First-principles data

A neutral Se vacancy (next to 2 Mo and 1 Nb) in a sheet of NbMoSe4 (36-atom cell) was studied in hybrid DFT (HSE06), where its DOS near E_F (about ±0.4 eV) equals 0.340 states/eV per atom.